Measurements on MgTe (β, wurtzite, P63mc) at ambient pressure find a band gap of 3.49 eV (direct). wurtzite MgTe (space group P63mc) (at 3 GPa) was studied in GW (G₀W₀@LDA), where its theoretical direct band gap equals 3.799 eV.
Within HSE06@PBE, Ga6AlN7 (space group C2/m) (+1% biaxial strain in the (100) plane) is found to have a theoretical direct band gap of 1.938 eV.
CsRbPb2I6 (space group P4/mmm) was studied in HSE06, where its theoretical direct band gap equals 1.867 eV.
LaSnAlTiO6 (space group F-43m) was studied in GGA-PBEsol, where its theoretical direct band gap equals 2.113 eV.
Experiment gives Si (Fd-3m) a smallest direct gap of 3.3 eV (298 K). Within LDA, 4H-Si is found to have a theoretical direct band gap of 1.111 eV.
Within HSE06@PBE, Cd4S2SeTe (space group Cm) (-1.5% uniaxial strain along [010]) is found to have a theoretical direct band gap of 1.125 eV.
In the lab, unstrained SiC (3C, F-43m) shows a smallest direct gap of 5.8 eV (X5v-X1c critical point transition, assigned with band calculation, reflectivity). Within GGA-PBE, 24R-SiC (+0.75% uniaxial strain along [11-20]) is found to have a theoretical direct band gap of 2.822 eV.
CuPt-ordered GaAlAs2 was studied in GW (G₀W₀@PBE), where its theoretical direct band gap equals 1.737 eV.